DFT results

formula	space group	observed	theory	remark	bulk modulus [GPa]
PtPdNi4	F-43m	-	DFT (r2SCAN)	-	214
Cu2TlAlSe2S2	P1	-	SevenNet-l3i5 (machine-learned potential)	-	63
CoIr3Sb4S4	R3	-	DFT (PBEsol)	-	152
BaCoIn3	Pm-3m	-	hybrid DFT (HSE06)	-	59
CsN3	R-3m	CsN3 (I4/mcm): bulk modulus 18 GPa	DFT (PBEsol)	-	14
Sr2Mg2SiGe	P4mm	-	PET-OMAD-S (machine-learned potential)	-	41
Pt3Se8	R-3	-	hybrid DFT (HSE06)	-	77
In3GaN3Sb	Pmm2	-	DFT (PBEsol)	-	94
TiNbMn2	P4/mmm	-	DFT (PBEsol)	-	215
Sc4ZrO4	I4/m	-	DFT (PBEsol)	-	173
Rb2Mg2PBi	P4mm	-	PET-MAD-S 1.6 (machine-learned potential)	-	23
ZrTi2S3Se3	P3m1	-	rVV10	-	38
Au2HgSiTe4	I-42m	-	DFT (PBEsol)	-	55
CaAlInO4	P21/m	-	MACE-MPA-0 (machine-learned potential)	-	63
LiHfPdAl	F-43m	-	vdW-DF-cx	-	125
V4CN	C2/m	-	DFT (PBEsol)	-	245
ZnCu3O4	Pmm2	-	rVV10	doubtful	83
YAgGa	P-6m2	-	PET-OMAD-S (machine-learned potential)	-	77
Cd2InAl3O8	R-3m	-	PET-OMat-S (machine-learned potential)	-	152
La2ZnCd3	P-6m2	-	DFT (PBEsol)	-	54
VZrCN	P4/nmm	-	DFT (PBEsol)	-	264
Rh3Sn	Pm-3m	-	DFT (PBEsol)	-	232
Mg3Cu3In	R-3m	-	DFT (PBEsol)	-	70
Sn5GeSi3C3	P31m	-	DFT (PBEsol)	-	80